Computed values

- Na2RbAs [Fm-3m]: r2SCANh calculated Eg 1.58 eV
- Lu2B3C [Imm2]: HSE06 heat of formation -0.59 eV/atom